Si(111), with one OH on each top Si atom, band of the torsion of OH bonded to Si (mixed with the motion of the slab's own bonds; 6 modes per cell), 1.2 nm² cell / rev-vdW-DF2 (remark: an idealized termination) / harmonic wavenumber (intensity-weighted mean): 321 cm-1